Compound & Space group & Case & Theory & Remark & Surface formation energy [J m⁻²] \\
\hline
SrCaSb & I4/mmm, no. 139 & (1 0 0) surface, d$_{slab}$ = 9.7 Å & MACE-MPA-0 (machine-learned potential) & - & 0.52 \\
Ca$_2$Pt$_2$Ge & Fdd2, no. 43 & (1 0 0) surface, d$_{slab}$ = 7.3 Å & hybrid DFT (HSE06) & doubtful: it includes the strain energy of another functional's geometry & 1.23 \\
MgGa & P$\bar{6}$m2, no. 187 & (11$\bar{2}$0) surface, d$_{slab}$ = 7.9 Å & PET-OMAD-S (machine-learned potential) & - & 0.64 \\
B2 ScIr & Pm$\bar{3}$m, no. 221 & (1 1 0) surface, d$_{slab}$ = 6.8 Å & PET-OMAD-S (machine-learned potential) & - & 2.01 \\